Simulation summary

compound	space group	system	method	remark	result
isolated Fe adatom at the A-type step (square microfacet) of Ni(111)	-	-	transition-state theory on r2SCAN+rVV10 with RPBE's prefactor	this method missed its lab check on barriers	single-path hop rate of a step-attached adatom along the step foot at 25 °C 2.7e+06 s⁻¹; single-path hop rate of a step-attached adatom along the step foot at 100 °C 4.8e+07 s⁻¹; single-path hop rate of a step-attached adatom along the step foot at 250 °C 1.2e+09 s⁻¹; single-path hop rate of a step-attached adatom along the step foot at 400 °C 7.6e+09 s⁻¹
a-In-Zn-O (cation ratio In:Zn = 5:1)	-	O atom (bonded to 4 In at 2.18 to 2.28 Å) (the lower in coupling of 2 such), quenched, defect-free, sample ID 6	DFT (r2SCAN)	such values missed their lab check; a learned potential made the glass	¹⁷O C_Q -2.84 MHz; electric-field-gradient (EFG) asymmetry η 0.40
bulk BaF2	Fm-3m	etch reaction BaF2(s) + 2 C2H6(g) → Ba(C2H5)2(g) + 2 HF(g)	HSE06-D3(BJ)//r2SCAN+rVV10	only r2SCAN+rVV10 has a lab check's verdict	overall reaction energy, normalised to the number of atoms removed 9.69 eV
InP	-	antisite P on the In sublattice adjacent to a Mg atom occupying an In lattice site, charge 0, spin 1/2, about C1 symmetry, nucleus: P with 1 P at 2.27 Å and 3 In at 2.61 to 2.68 Å, 4.0 Å from the atom with the most spin	hybrid DFT (HSE06)	-	N↑ − N↓ in the atom's Voronoi cell 0.062 electrons; net s-electron spin within the atom's projector augmented-wave sphere 0.004 electrons; site-projected net spin of p character (PAW sphere) 0.023 electrons; d contribution to the site's PAW-sphere spin magnetisation 0.002 electrons
gas-phase reaction Ag(hfac)(CNMe) → Ag(hfac) + CNMe	-	CNMe: methyl isocyanide, hfac: hexafluoroacetylacetonato	a collision-limit estimate on ωB97M-V//PBE0-D3(BJ)	not checked against measurements	upper bound on log10(k∞/s⁻¹) at 200 °C 2.6
amorphous Si3N4 slab bearing 4.3 NH2 and 4.3 NH per square nanometer of surface	-	etch step (*N)3SiF + HF(g) → (*N)2SiF2 + *NH (HF breaking the Si-N back bond, with a neighbouring group of the surface as the proton's relay), Si site with initial bond lengths Si-F 1.61 Å and Si-N 1.74, 1.74, 1.75 Å, breaking the 1.74 Å bond, 1.16 nm² cell	r2SCAN+rVV10	not checked against measurements; its edge-sharing tetrahedra may be unusually reactive; one patch of a glass that a learned potential made; one site of one small amorphous model; the surface is metastable, as it has a lower form	product energy relative to the separated reactants -1.23 eV
HfSi2	Cmcm, no. 63	suspended (010)-oriented film, 3.16 nm in thickness,, 21 atomic layers thick, terminated on each side by Si 2.10 Å above the next Hf plane before relaxation, current in the [001] direction at 300 K	RPBE on rescaled r2SCAN geometries	not checked against measurements	ballistic electrical conductance per unit transverse length 17.0 G₀/nm; ballistic conductance per unit area 0.412 ×10¹⁵ S/m²; ballistic conductance per unit area normalised by its bulk value 0.961; electrical conductivity normalized to the bulk value for the same constant relaxation time 0.902
beta-Ga2O3	C2/m	Ge on Ga's site next to N on O's site, charge +1, spin 1/2, on the Ga site with 4 O at a mean 1.84 Å and the O site with 3 Ga at a mean 1.87 Å, about C1 symmetry, nucleus: N with 1 Ge at 1.83 Å and 2 Ga at 1.91 to 2.01 Å, part of the defect and with the most spin	DD-PBE0 on HSE06 geometries	-	isotropic ¹⁴N hfcc 34.8 MHz; axial part b of the ¹⁴N hyperfine interaction (A∥ = a_iso + 2b) 41.4 MHz; quadrupolar coupling constant CQ for nitrogen-14 3.80 MHz; N↑ − N↓ in the atom's Voronoi cell 0.872 electrons
o-Hf0.5Zr0.5O2(100) on a-Al2O3	-	O atom (bonded to 2 Al at 1.85 to 1.94 Å, 1 Hf at 2.32 Å and 1 Zr at 2.34 Å; 2.4 Å from the defect's centre; 0.3 Å into the amorphous Al2O3 from the interface) at an O vacancy (charge -1; spin moment 1 μB; at the interface) in a stack	PBEsol ΔSCF on HSE06 geometries	atoms' shifts narrowly missed their lab check; one small model of the interface; the alloy is an ordered stand-in; the mean of any spin-split line; includes this model's interface dipole	ΔBE O 1s vs. the mean reference line in pristine orthorhombic Hf0.5Zr0.5O2 0.08 eV
decomposition of adsorbed CHCCHCHC to adsorbed CCHCHC and adsorbed CH on the Pt(111) surface	-	-	optB88-vdW//rev-vdW-DF2	the same calculation in rev-vdW-DF2 missed its lab check; the saddle has no imaginary mode on a rigid slab	transition-state energy relative to the adsorbed reactant 1.39 eV
near-interfacial V_O defect with one S atom added, a-La2O3 on a-SiO2	-	z = 0.5 Å into amorphous La2O3, with z = 0 at interface 1	TASK	one site in one model; shallow levels aren't counted; includes a wider rearrangement of the stack; its depth differs with its charge	stable defect charge at EF − EV = 0, with EV that of a-La2O3 2 e; stable charge state at the CBM of amorphous La2O3 -2 e
reaction Rh(C2H4)2(Cp)* → Rh(cyclo[CCHCHCHCH])(C2H4)2* + H* on Rh(211) precovered with 11.2 H per nm²	-	1.78 nm² surface supercell	harmonic transition-state theory on RPBE//rev-vdW-DF2	may be too fast, as any rise to the separated fragments isn't counted	log10 γ (reaction probability per gas-phase collision with the surface, no blocking by the layer, 300 °C) -18.7
gaseous Mo(N(CH3)2)3(NH2NH)	-	-	ωB97M-V//ωB97X-D3(BJ)	-	spin multiplicity M of the ground electronic state 1
H_i near the SiO2/GaN(1-100) interface	-	depth of 1.9 Å in amorphous SiO2 from interface 2, 1 O neighbor(s) in charge state +1, 1 Si neighbor(s) in charge state -1	TASK	one site in one model; its depth differs with its charge; the same calculation in HSE06 missed its lab check	Et − Ev (+1/-1), GaN 2.35 eV
HfSiO4	I41/amd, no. 141	Ti atom occupying a Hf lattice site, spin state with total moment 0 μB for defect charge 0 and 1 μB for defect charge -1	hybrid DFT (HSE06)	such energies were too low in their lab check	vertical photoluminescence energy for electron capture at charge 0 2.49 eV; E_abs for electron photoemission to the conduction band from q = -1 (vertical) 4.41 eV; classical (Franck-Condon) emission energy for radiative hole capture at charge -1 2.84 eV; vertical optical ionization energy, hole to the valence band, initial charge state 0 4.75 eV
4H-SiC	-	Re atom occupying a Si lattice site, 4H polytype, charge -1, on the Si site with 4 C at 1.89 to 1.90 Å, atom: Si with 4 C at 1.83 to 1.89 Å, 3.1 Å from the defect	HSE06 ΔSCF on r2SCAN geometries	such values missed their lab check; the frozen core may make Si's shifts 10 to 20% too large	Si 2p XPS chemical shift vs. the equivalent site in the defect-free crystal -0.61 eV; Si 2p core-level shift with respect to the site-averaged pristine bulk value -0.63 eV
cyclopentadienyl on Ti5Si3(0001) with mixed Si–Ti termination	-	1.44 nm² surface supercell	rev-vdW-DF2	not checked against measurements	adsorbate formation energy averaged over the layer, 2.1 nm⁻², with chemical potentials set by CH4(g) and H2(g) 3.87 eV; adsorbate formation energy averaged over the layer, 3.5 nm⁻², with chemical potentials set by CH4(g) and H2(g) 4.80 eV; adsorbate formation energy averaged over the layer, 4.2 nm⁻², with chemical potentials set by CH4(g) and H2(g) 5.05 eV
MgO	-	Zn atom occupying a Mg lattice site, charge +1, spin 1/2, about D2h symmetry, nucleus: Mg with 6 O at 2.07 to 2.13 Å, 2.13 Å from the atom with the most spin, mean of 4 alike	DD-PBE0 on HSE06 geometries	-	N↑ − N↓ in the atom's Voronoi cell -0.004 electrons
amorphous In-Ga-Zn oxide (In:Ga:Zn = 2:1:2)	-	O atom (bonded to 2 In and 2 Zn; 2.92 Å from the defect) at an O vacancy (charge +2; the missing O was bonded to 2 In, 1 Ga and 1 Zn; nearest metals Zn at 2.0 Å, Ga at 2.5 Å, In at 2.6 Å, In at 2.7 Å and Ga at 2.8 Å)	LAK on r2SCAN geometries	such values missed their lab check; a learned potential made the glass	¹⁷O C_Q -2.06 MHz
the aqueous oxidation of the Si-Si bond of SiHF2-SiH3 (a cluster model of silicon) by H2O2 with HCl	-	3 further explicit waters, etchant at 1 mol/L, its parts already together, multistep oxidation	ωB97M-V/SMD//B3LYP-D4	this method missed its lab check	electronic energy ΔE of the prereaction complex referenced to the free reactants -30.5 kJ mol⁻¹; ΔE_elec of TS1 (Si–O formation, H transfer) vs. separated reactants -4.8 kJ mol⁻¹; electronic energy of the intermediate (IM, adduct) relative to the separated-reactant asymptote -5.2 kJ mol⁻¹; electronic energy of the second transition state relative to the separated reactants (2 Si-O bonds form, Si-Si breaks, O-O breaks and H transfer) 23.6 kJ/mol; electronic energy ΔE of the product complex referenced to the free reactants -591.4 kJ mol⁻¹
an In vacancy near the interface of HfO2 on In-terminated InAs(001)	-	3.5 Å into the InAs from interface 2, the lower cation-terminated (001) face of InAs against HfO2, at a site bonded to 4 As	HISS	one site in one model; shallow levels aren't counted; the defect moves or rebonds away from this site	charge state with the lowest formation energy at every Fermi level in the InAs gap 1 e
SrF2 (111)	-	reaction Sr(NH3)* + 2 F* → Sr vacancy + SrF2(NH3)(g) at a top Sr atom (originally bonded to 7 F), surface unit cell of 1.29 nm²	r2SCAN+rVV10	not checked against measurements	E_des of the etch product 6.48 eV
2H-WSe2 (P63/mmc) with Br on 2.08% of the Se sites (6.7×10²⁰ cm⁻³)	-	bulk layered crystal, periodic array of neutral dopants, at the undoped r2SCAN+rVV10 lattice, no spin-orbit coupling	LAK on r2SCAN+rVV10 geometries	not checked against measurements	conduction valley energy at k = K + 0.25(H − K) relative to the CBM in the undoped host 0.262 eV; change upon doping in the energy offset from the CBM of the conduction valley at fractional position 0.25 on the path from K to H 0.070 eV; energy separation of the K valence valley below the VBM in the pristine host 0.222 eV; change on doping in the depth of the valence valley at K below the valence band edge -0.006 eV
cyclo[CH(SiI3)CHCHCHCH] adsorbed on Si/Ti-terminated C54-TiSi2(131) (axes a < b < c)	-	-	RPBE//rev-vdW-DF2	the same calculation in rev-vdW-DF2 missed its lab check; some starts fell apart, so it may be short-lived	binding energy to the surface (negative if bound) -0.49 eV; formation energy with HI(g), SiH4(g), CH4(g) and H2(g) as reference species 4.38 eV